Computed values

- amorphous In-Ga-Zn oxide (In:Ga:Zn = 5:1:6), O atom (neighbours Ga at 1.91 Å (which has 3 O), Zn at 1.96 Å (4 O), Zn at 2.02 Å (4 O), Zn at 2.05 Å (4 O); 2.48 Å from the defect) at an O vacancy (charge 0; the missing O was bonded to 1 In, 1 Ga and 2 Zn; nearest metals Ga at 1.5 Å, In at 2.0 Å, Zn at 2.1 Å, Zn at 2.8 Å and Zn at 2.9 Å), 1 eV broadening, energy scale calibrated to ZnO's measured peak: r2SCAN with a full core hole (remark: not checked against measurements; a learned potential made the glass) O K-edge absorption cross section at the 1st of 2 peaks 1.14 Mb, O K-edge absorption cross section at the 2nd of 2 peaks 0.39 Mb
- Hf$_{0.5}$Zr$_{0.5}$O$_2$ with the monoclinic P21/c structure, La acceptors on 12.5% of the cation sublattice, O-site vacancies (3.12%) providing charge compensation, coherent with the (001) plane of the polar phase at -2% biaxial strain, in its own most stable orientation, one SQS supercell (Hf$_{14}$Zr$_{14}$La$_4$O$_{62}$): r2SCAN meta-GGA (remark: not checked against measurements) shortest edge length of the pseudo-cubic unit cell 5.023 angstrom, intermediate axis length of the pseudocubic unit cell 5.202 angstrom, long-axis lattice parameter of the pseudocubic cell 5.457 angstrom
- clean RuAl(110) slab, surface Al atom (bonded to 6 Ru and 4 Al, and to Al of the adsorbate; 0.1 Å below the adsorbate-free surface's top heavy atom) beside intact adsorbed AlCl3, adsorbate coverage of 1.00 per nm²: r2SCAN+rVV10 (remark: at best metastable, as a reacted form is lower) smallest bonded Al–Ru distance 2.49 angstrom, largest bonded Al–Ru distance 2.61 angstrom, smallest bonded Al–Al distance 2.83 angstrom, length of the longest aluminum–aluminum bond 2.99 angstrom, Al–Al(adsorbate) bond length 2.67 angstrom
- sulfur-containing Σ = 3 (112)[1$\bar{1}$0] symmetrical tilt boundary in face-centred cubic Ir, segregant areal density 1.38 nm^-2: GGA-PBEsol (remark: the same calculation in r2SCAN missed its lab check) E$_{seg}$ at the most stable site (reference: most stable site in bulk Ir, negative = bound) -1.12 eV
- amorphous In-Ga-Zn oxide (In:Ga:Zn = 2:1:2), O atom (neighbours Zn at 2.00 Å (which has 4 O), Zn at 2.02 Å (4 O), In at 2.18 Å (5 O), In at 2.25 Å (6 O); 2.7 Å from the defect) at an O vacancy (charge 0; the missing O was bonded to 2 Ga and 1 Zn; nearest metals Ga at 1.4 Å, Ga at 1.7 Å, Zn at 2.0 Å, Zn at 3.0 Å and In at 3.2 Å), 1 eV broadening, energy scale calibrated to ZnO's measured peak: r2SCAN with half a core hole (remark: such values missed their lab check; a learned potential made the glass) oxygen K-edge photoabsorption onset (defined by σ reaching 0.25 Mb) 531.72 eV, normalized first moment of the O K-edge XAS spectrum over 528–548 eV 538.30 eV, 1st peak energy in O K-XANES (of 3 peaks) 533.6 eV, E$_{peak}$ (O K-edge XAS, 2nd of 3 peaks) 537.8 eV, oxygen K-edge NEXAFS peak position (3rd peak out of 3) 545.7 eV
- neutral Ca atom interacting with a neutral Cu atom in vacuum, lowest-energy electronic solution found, vs. two non-interacting atoms: scalar-relativistic Hartree-Fock (remark: not checked against measurements) potential energy of interaction with the atoms 1.1 Å apart 50.18 eV, potential energy of interaction with the atoms 1.2 Å apart 33.34 eV, potential energy of interaction with the atoms 1.3 Å apart 22.45 eV, potential energy of interaction with the atoms 1.4 Å apart 15.49 eV, potential energy of interaction with the atoms 1.5 Å apart 10.98 eV, potential energy of interaction with the atoms 1.6 Å apart 7.952 eV
- gas-phase reaction TaCl2(NH2)3 → TaCl2(NH2)2 + NH2: ωB97M-V//PBE0-D3(BJ) (remark: not checked against measurements) bond dissociation enthalpy at 298 K 349.7 kJ mol⁻¹, Gibbs free energy of reaction at 298 K and 1 bar 296 kJ mol⁻¹, Gibbs free energy of reaction at 500 K and 1 bar 261 kJ mol⁻¹, Gibbs free energy of reaction at 700 K and 1 bar 227 kJ mol⁻¹
- silver (space group No. 225), freestanding (110) thin film (t = 0.73 nm), conduction along [1$\bar{1}$0] at 300 K, 5 atomic planes thick: RPBE on rescaled r2SCAN geometries (remark: not checked against measurements) ballistic conductance per unit width 8.61 G₀/nm, G$_{ballistic}$/A 0.897 ×10¹⁵ S/m², (G$_{bal}$/A)/(G$_{bal}$/A)_bulk 1.03, conductivity ratio σ/σ$_{bulk}$ assuming equal, constant relaxation times 1.03
- a stack of amorphous SiO2 on amorphous InGaZnO4 (model 2), interface 1: TASK (remark: one small model of the interface; the same calculation in HSE06 missed its lab check) valence band offset, VBM of amorphous InGaZnO$_4$ minus VBM of amorphous SiO$_2$ 1.70 eV, ΔE$_C$ = E$_C$(a-SiO$_2$) − E$_C$(a-InGaZnO$_4$) 4.33 eV
- 4H-silicon carbide, O–N defect pair (O$_\text{i}$–N$_\text{C}$), 4H polytype, charge +1, Cs symmetry, atom: the defect's N, with 4 Si and 1 O as neighbours: r2SCAN meta-GGA on-site IFC along the stiffest principal axis (rest of the lattice fixed) 27.3 eV/Å², intermediate principal value of the onsite force-constant tensor Φ$_{ii}$ (all other atoms clamped) 25.6 eV/Å², smallest eigenvalue of the on-site force-constant matrix with all other atoms held fixed 13.8 eV/Å²
- interstitial H in amorphous In-Ga-Zn oxide (In:Ga:Zn = 4:1:1), charge +1, as a hydroxyl whose O is bonded to Ga at 2.00 Å, In at 2.18 Å, In at 2.51 Å, with the next O 1.77 Å from H: r2SCAN meta-GGA (remark: a learned potential made the glass; this method's wavenumbers just missed their lab check) calculated harmonic O-H stretch frequency 3173 cm⁻¹, O-H bond length 0.993 angstrom, Bader charge of H 0.61 e
- the gas-phase dissociation SnMe2(tBu)⁺ → SnMe2 + tBu⁺: ωB97M-V//ωB97X-D3(BJ) (remark: not checked against measurements) 0 K dissociation energy 1.72 eV
- adsorbate-free CoSi$_2$(111) cut to expose an intact Si-Co-Si sandwich layer, C atom (bonded to 2 H and 2 C; one of 2 alike) of intact adsorbed BuSH, adsorbate coverage of 0.91 per nm²: RPBE ΔSCF on r2SCAN+rVV10 geometries (remark: its lab check passed, but had no case like this; the hole is probably overscreened in this small cell) E$_B$(C 1s) (E$_F$ = 0, calibrated to one experimental line) 284.83 eV
- Al (space group Fm-3m), Zn on Al's site at the intrinsic stacking fault on (111), relative to its site in the bulk: PBEsol on rescaled r2SCAN geometries (VASP) (remark: not checked against measurements) E$_{site}$ at d = 1.2 Å from the fault center (hexagonal layer) 0.008 eV, site energy at 3.5 Å from the fault center (cubic stacking) 0.016 eV, site energy at 5.8 Å from the fault center (cubic stacking) -0.010 eV
- NiSi2 (space group Fm-3m), Ni vacancy: PBEsol + transition-state theory with r2SCAN vibrations (remark: the same calculation in r2SCAN missed its lab check on diffusion in compounds) log10(D$_{defect}$ / cm² s⁻¹) at 300 °C -19.6
- heavily doped InGaZnO$_4$ (R3m) in which 1.4×10²¹ titanium atoms per cm³ replace 11.1% of the zinc atoms, crystalline, Ga and Zn in distinct layers, ordered neutral dopants, lattice constants fixed at pristine r2SCAN values, SOC neglected: HSE06 on r2SCAN geometries (remark: this method missed its lab check) computed Δ(E$_C$ − E$_V$) of the pristine host with the same density n of jellium-compensated electrons -0.130 eV, optical gap widening in a charged cell of the undoped host with as many extra electrons and a uniform positive background 1.257 eV, conductivity effective mass of the undoped host with an equal electron concentration in jellium 0.443 m_0, bare plasma energy of the jellium-doped host at the same electron density 2.06 eV
- zincite (zinc oxide), Y substitutional on Zn, +1 charge state, 1 × 10²⁰ defects per cm³, at 300 K within the relaxation time approximation, excluding scattering by free carriers: HSE06 (partly with r2SCAN force constants) + T-matrix and Boltzmann transport (remark: the same calculation in r2SCAN missed its lab check on dopants that give free carriers; the defect's scattering is probably a little low) ν at 50% cumulative κ$_L$ 2.2 THz, mean free path below which phonons carry 50% of the heat 87 nm
- 1T-nickel ditelluride (space group No. 164): r2SCAN meta-GGA (remark: without dispersion, so weakly bound layers or chains may lie too far apart) lattice parameter a 3.862 angstrom, c 5.425 angstrom [experimental value: a = 3.869, c = 5.308 Å (melonite, cadmium iodide type)]
- LaTe3 (space group Cmcm), r2SCAN structure, axes a < c < b: LAK + Boltzmann transport with a constant mean free path (remark: the same calculation in r2SCAN missed its lab check; without dispersion, so weakly bound layers or chains may lie too far apart; may not be converged; so anisotropic that a polycrystal's value can lie far from the mean; numerically unsure, as it hardly conducts in one direction) apparent carrier concentration from the magnitude of the mean Hall coefficient at 295 K 1.39 ×10²² cm⁻³
- diamond cubic silicon, Sn–As defect pair (Sn$_\text{Si}$–As$_\text{Si}$), charge +1, atom: As with 3 Si at 2.40 Å and 1 Sn at 2.61 Å, part of the defect: HSE06 ΔSCF on r2SCAN geometries (remark: such values missed their lab check; one k-point can split like atoms by about 0.3 eV) ΔE$_B$(As 3d) relative to As_Si (q = +1) -0.19 eV
- Zr-doped wurtzite Al$_{0.75}$Sc$_{0.25}$N with Zr on 6.25% of cation sites and charge-compensating vacancies on 2.08% of cation sites, (0001) film, -2% epitaxial strain, one Al$_{32}$Sc$_{12}$Zr$_3$N$_{48}$ SQS supercell: r2SCAN meta-GGA (remark: the same calculation in r2SCAN+rVV10 missed its lab check) piezoelectric coupling coefficient k$_t$^2 13.2 %
- (Ta, N) co-substituted perovskite SrHfO$_3$ (1 Ta on Hf sites and 1 N on O sites per 8 formula units), most stable configuration found, fully relaxed, P1 symmetry, pseudocubic a ≤ b ≤ c: GGA-PBEsol (remark: not checked against measurements; the cell is polar, so this may be a frozen ferroelectric's response; includes local shifts around the defects) ionic polarization calculated from formal charges 2.8 μC cm⁻²
- amorphous Al$_2$O$_3$ with 7.2 F atoms/nm², Cl atom (bonded to Zr; one of 3 alike) of intact adsorbed ZrCl4, adsorbate coverage of 0.90 per nm²: HSE06 ΔSCF on r2SCAN+rVV10 geometries (remark: its lab check passed, but had no case like this; one small patch, and a learned potential made the glass; the surface is metastable, as it has a lower form; a bond of the surface opens) E$_B$(Cl 2p3/2) (adsorbate-free surface E$_{vac}$ = 0, calibrated to one experimental line) 204.89 eV
- a single Zn adatom on bare TiN(111), ending in Ti: rev-vdW-DF2 (remark: the same calculation in r2SCAN+rVV10 missed its lab check on metal adatoms) adatom adsorption energy, E$_{ads}$ = E(slab+atom) − E(slab) − E(atom) -1.582 eV
- amorphous Ga-Zn oxide (Ga:Zn = 1:1), O atom (neighbours Ga at 1.82 Å (which has 4 O), Ga at 1.89 Å (3 O), Ga at 1.93 Å (5 O); 2.98 Å from the defect) at an O vacancy holding one H (charge 0; as H on metal; the missing O was bonded to 2 Ga and 2 Zn; nearest metals Ga at 1.6 Å, Ga at 1.7 Å, Zn at 2.1 Å, Zn at 2.4 Å and Zn at 2.9 Å): r2SCAN meta-GGA (remark: not checked against measurements; a learned potential made the glass; this form is never the stable one in HSE06) isotropic ¹⁷O hyperfine constant a$_{iso}$ -30.1 MHz, principal ¹⁷O HFCC (smallest in magnitude) -22.2 MHz, ¹⁷O hyperfine principal value (intermediate in magnitude) -22.3 MHz, ¹⁷O HFC tensor principal value of greatest magnitude -45.8 MHz
- transfer of (CH$_3$)$_3$CNH$_2$ from adsorbed Mo((CH$_3$)$_3$CNH$_2$)(NH) to the Mo/N-terminated β-Mo$_2$N(001) surface to leave adsorbed Mo(NH): harmonic transition-state theory on r2SCAN+rVV10//rev-vdW-DF2 (remark: the same calculation in rev-vdW-DF2 missed its lab check on barriers; no saddle, and the path may rise further) log10 of the forward rate constant in s⁻¹ at 200 °C 8.4, log10 of the forward rate constant in s⁻¹ at 300 °C 9.0, log10 of the forward rate constant in s⁻¹ at 400 °C 9.5
- O* + NH$_3$* → OH* + NH$_2$* on Si-terminated TaSi$_2$(10$\bar{1}$2): rev-vdW-DF2 (remark: the barrier may be too low, as DFT didn't follow the whole path) N-H separation at the saddle point for the dissociating bond 1.36 angstrom, H-O bond length in the transition state (forming bond) 1.18 angstrom, ν‡ (magnitude of the imaginary frequency, fixed slab) 771 cm⁻¹, q$_{Bader}$(ads) at the TS -1.51 e, E$_{ZPE}$(TS) − E$_{ZPE}$(IS) -0.13 eV
- ScRu3C (space group Pm-3m): LAK (remark: not checked against measurements) ρ₀λ product (constant mean free path approximation) 14.2 ×10⁻¹⁶ Ω m²
- bare copper(111), reaction SiH3(NiPr2) → C6H16NSi* + H* (by C-H scission; SiH3(NiPr2) = (diisopropylamino)silane) at a full inhibitor layer of butanethiol (bound by BuSH → C4H9S* + ½ H2; 6.1 per nm²), less one molecule per cell,, 1.48 nm² slab cell, gas phase at 10 Pa: transition-state theory on rev-vdW-DF2//r2SCAN+rVV10 (remark: not checked against measurements; with estimated vibrations) log10[k(250 °C)/s⁻¹] for the adsorbed precursor state reacting -14.7
- IGZO (space group No. 10), W–Li defect pair (W$_\text{In}$–Li$_\text{Zn}$), chemically ordered cations, lowest-energy relaxed structure in each charge state: HSE06 hybrid DFT (remark: not checked against measurements) charge-state +1 relaxation volume, Fermi level pinned to the valence band edge -2.4 Å3, relaxation volume for q = +1, E$_F$ at the CBM 1.3 Å3
- gas-phase dissociative ionization e⁻ + Ni(MeCp)(OH) → Ni(MeCp)⁺ + OH + 2 e⁻: ωB97M-V//ωB97X-D3(BJ) (remark: not checked against measurements; a ground state's spin is unsure) 0 K thermochemical threshold energy 10.74 eV
- AlMe2Cl adsorbed on hydroxylated monoclinic ZrO2(-111), with 4.5 bridging OH per nm², molecularly adsorbed at 0.75 per nm²: r2SCAN+rVV10 (remark: partly dissociated, with a bond stretched by over 18%; a bond of the surface opens) distortion energy of the surface on adsorption 1.21 eV, energy cost of distorting the adsorbate from its free geometry to its adsorbed geometry 2.15 eV, ΔE$_{int}$ of the deformed adsorbate and slab -6.20 eV, dispersion component of the adsorption energy from the nonlocal correlation functional -0.47 eV